triclinic C20H24N2O6 [P-1] by r2SCAN+rVV10 -> electron effective mass m_e* at 15° to [01−1] 0.76 m0, electron effective mass m_e* at 16° to [1−1−1] 3.0 m0, electron mass 17° off the a-axis 8.2 m0
monoclinic Ru1 Y4 Zn1 [C2/c] by DFT-r2SCAN -> average partial charge on yttrium by Bader partitioning 1.18 e, average partial charge on ruthenium by Bader partitioning -2.54 e, average partial charge on zinc by Bader partitioning -2.17 e
monoclinic As4 Ca2 Ce1 Th1 [P2/m] by DFT-HSE06 -> calculated electronic band gap 0.86 eV
monoclinic Co1 S6 Ta2 [C2/m] by DFT-HSE06 -> calculated electronic band gap 0.44 eV